## amorphous In-Zn oxide (In:Zn = 1:2), Zn atom (bonded to 4 O; 3.77 Å from the defect) at an O vacancy holding two H (charge +2; as one H on metal and a hydroxyl; the missing O was bonded to 2 In and 2 Zn; nearest metals In at 2.1 Å, Zn at 2.1 Å, Zn at 2.4 Å, In at 2.8 Å and Zn at 3.0 Å)
r2SCAN results
remark: not checked against measurements; a learned potential made the glass; without the cell's charged background, about 0.2 eV higher per unit of positive charge; with the core hole its sign may differ
initial-state Zn 1s core-level shift (CLS) from the mean Zn binding energy in the defect-free film: -0.01 eV
initial-state chemical shift of the Zn 1s XPS binding energy from the same atom's defect-free value: 0.19 eV

## clean MgO(100), ordered monolayer of the alcohol C8H18O (R-OH → RO* + H*, R = octyl, H* on a surface anion), 4.55 molecules/nm², 2 per cell
r2SCAN+rVV10 on rev-vdW-DF2 geometries results
remark: this kind of calculation missed its lab check; such changes were mostly too negative; protons moved, so the layer isn't quite the equation's product
vacuum level shift ΔE_vac on coating, excluding band bending: 0.10 eV

## single hafnium atom on the (0001) face of magnesium
transition-state theory on r2SCAN+rVV10 results
remark: this method missed its lab check on barriers; the adatom is partly embedded, or the surface buckles under it; only a scale, as the barrier is under 3 kT
hopping rate per path in the easiest direction at 25 °C: 8.7e+10 s⁻¹
hopping rate per path in the easiest direction at 100 °C: 1.5e+11 s⁻¹
hopping rate per path in the easiest direction at 250 °C: 2.6e+11 s⁻¹
hopping rate per path in the easiest direction at 400 °C: 3.6e+11 s⁻¹

## the reaction MoO2Br2* → MoO2Br* + Br* on Si-terminated Mo3Si(110) precovered with 11.8 O per nm², 1.35 nm² cell
rev-vdW-DF2 results
remark: this method missed its lab check on clean surfaces' barriers; the surface itself rearranges; the layer rearranges into a higher form than its reference, and a lower one may exist; the layer has a lower arrangement that the search missed; the saddle has no imaginary mode on a rigid slab
forward barrier E_a,fwd, referenced to the adsorbed reactant: 0.35 eV

## Al(111) (clean surface), surface Al atom (bonded to 7 Al, and to C of the adsorbate; 0.3 Å above the adsorbate-free surface's top heavy atom) beside the adsorbed product of the step RuCp2 → Ru(C5H5)* + C5H5*, surface coverage 0.91 nm⁻²
r2SCAN on r2SCAN+rVV10 geometries results
remark: the product may have lower forms
net Bader charge of the aluminum atom in the ground state: 0.52 e
Bader charge on core-ionised Al, counting the hole's positive charge: -0.81 e

## diamond (Fd-3m) with Si_C defects at a concentration of 5.5×10²¹ cm⁻³ (site fraction 3.12%), periodic charge-neutral doping, pristine r2SCAN lattice constants, SOC not included
r2SCAN results
remark: not checked against measurements
number of free carriers each dopant contributes to the host bands: 0.00

## Ir1 O2 [P42/mnm], rutile-type structure, uniaxial tension along [110], other stresses relaxed
r2SCAN results
remark: past the first instability in r2SCAN
lowest vibrational frequency of a small supercell strained 15% in tension (rigid translations removed, imaginary shown as negative): -1.68 THz

## thermal ALD of NiAl on Al-terminated NiAl(100) from Ni(EtCp)2, then Al(N(CH3)2)3, then H2, doses: 10 Pa for 2 s then 100 Pa for 10 s then 100 Pa for 10 s, with 5 s purges
a mean-field microkinetic model on optB88-vdW//rev-vdW-DF2 (worse than guessing on published processes) results
remark: this model missed its lab check; the model has no sink for the precursor's carbon, so any that stays limits growth; no growth of NiAl, with solid C favoured; that may be false, as this functional puts deposition too far uphill; not yet steady
net Al atom uptake per ALD cycle at 100 °C: 0.0063 atoms/nm²
net Ni atom uptake per ALD cycle at 100 °C: 0.0061 atoms/nm²
net Al atom uptake per ALD cycle at 200 °C: 0.0077 atoms/nm²
net Ni atom uptake per ALD cycle at 200 °C: 0.00 atoms/nm²
net Al atom uptake per ALD cycle at 400 °C: 0.057 atoms/nm²
net Ni atom uptake per ALD cycle at 400 °C: 0.014 atoms/nm²

## RuAl(110)/O-terminated α-quartz SiO2(0001) coincidence interface with Mg substituted on Al sites, 1 solute per 1.26 nm², 10:6 surface unit cell match, twist angle 0°, SiO2 strain 1.1% and -1%
r2SCAN results
remark: this method missed its lab check; an idealized interface, with no sites tried inside the SiO2; the partner has distorted; may not be fully relaxed; the host has moments that may be an artifact; the interface was relaxed in a higher electronic state; the conductor would break within itself first; the fracture surfaces are metastable; the bare oxygen-rich face may have a lower form
change in Griffith work of interfacial separation per solute atom (Rice-Wang, negative if embrittling), solute on the RuAl fracture surface: 0.19 eV
change in work of separation per unit area, solute on the RuAl fracture surface: 0.02 J m-2

## bare monoclinic HfO2(-111), Zr atom (in Cl3Zr; bonded to 3 Cl, and to 2 O of the surface) of the adsorbed product of the step ZrCl4 → ZrCl3* + Cl*, coverage 0.76 per nm²
HSE06 ΔSCF on r2SCAN+rVV10 geometries results
remark: not checked against measurements; the product may have lower forms; less sure for a transition metal in a compound
E_B(Zr 3d5/2) − E_B(Zr 3d5/2 of Zr bonded to 4 Cl in gas-phase ZrCl4): -1.70 eV

## Ti5Si3 [P63/mcm], Nb migration by the interstitial mechanism
optB86b-vdW on r2SCAN geometries results
remark: not checked against measurements
migration barrier E_m (∥ [001]): 0.78 eV
3D migration barrier: 3.26 eV
transition-state solution energy of Nb, highest saddle, vs. elemental bulk Nb: 3.46 eV
energy cost of the true interstitial over the most stable form, where it replaces a host atom on its site: 0.20 eV
E_m for the direct interstitial mechanism, solute never residing on a host site: 0.58 eV

## cubic Y2O3, (Ca_Y–Al_Y) defect complex, charge 0, spin 1/2, on the Y site with 6 O at a mean 2.28 Å and the Y site with 6 O at a mean 2.28 Å, about C1 symmetry, nucleus: O with 2 Y at 2.22 to 2.28 Å and 1 Ca at 2.37 Å, with the most spin
r2SCAN on HSE06 geometries results
remark: a lower, rearranged state exists
¹⁷O quadrupolar coupling constant C_Q: -13.3 MHz
net unpaired spin inside the atomic Voronoi polyhedron: 0.743 electrons

## a-InGaO (In:Ga = 1:2), O atom (bonded to 1 In and 2 Ga; 3.20 Å from the defect) at an O vacancy (charge 0; the missing O was bonded to 3 Ga; nearest metals Ga at 1.6 Å, Ga at 1.7 Å, Ga at 2.3 Å, Ga at 2.9 Å and Ga at 3.1 Å)
LAK on r2SCAN geometries results
remark: such values missed their lab check; a learned potential made the glass
¹⁷O quadrupole coupling constant (C_Q): 4.21 MHz

## bare TiN(100), one impact of a neutral 5 eV O atom, incident along the normal, on a line that passes 1.08 Å from N at the top and 1.12 Å from Ti 0.2 Å below the top, slab at 0 K, at the moment of the greatest force on the projectile
RPBE on r2SCAN geometries results
remark: not checked against measurements; one trajectory, not a mean
potential energy with respect to the substrate at rest and the projectile at infinite separation: 2.41 eV

## (100)-oriented β-ZrF4 surface, ligand transfer F* + TiCl4 → Cl* + TiFCl3, which hands Cl to a top Zr atom (originally bonded to 6 F; already with 2 Cl in place of as many F), 1.54 nm² slab cell
RPBE//r2SCAN+rVV10 results
remark: r2SCAN+rVV10 missed its lab check on barriers; a higher saddle may lie on the way; other bonds change too; the barrier may be largely the molecule's release from another site; the saddle may be that of another motion
activation energy from the adsorbed state: 0.61 eV
relative energy of the transition state, with the separated reactants as zero: 1.40 eV
energy barrier of the back reaction from an intermediate: 0.91 eV
largest cumulative energy rise from any state to a later one on the reaction and desorption pathway: 1.40 eV

## ScAl [Pm-3m], antisite disorder, long-range order parameter 0.75, where 1 is ordered and 0 random, begun with parallel moments
PBEsol results
remark: relaxed without spin
root mean square deviation (RMSD) of atomic positions from the lattice sites: 0.25 Å
largest principal strain against the perfect crystal at equal volume, in any cell, uncertain by up to 2 points: 2.4 %